Computed values

At the r2SCAN+rVV10 level, Cs2NaAs (space group P63/mmc) shows a ΔEf of -0.5 eV atom⁻¹.